MgMoO4 [P-421m], no spin by r2SCAN+U => ρ 4.67 g/cc
Na2BeO2 [I-42d, No. 122] by r²SCAN => ρ 2.99 g/cc, signed distance to the hull of all other phases (positive above) 169 meV per atom, E_coh per atom 4.23 eV atom⁻¹
La2Fe11Ir6 [R-3m, No. 166] by r²SCAN => ρ 11.48 g/cc, signed distance to the hull of all other phases (positive above) 184 meV per atom, E_coh per atom 5.50 eV atom⁻¹, electronic density of states at the Fermi level N(E_F) 0.59 per eV per atom
V(AsO4)F [Pna21] by r2SCAN+U+rVV10 => ρ 3.24 g/cc, signed distance to the hull of all other phases (positive above) 41 meV per atom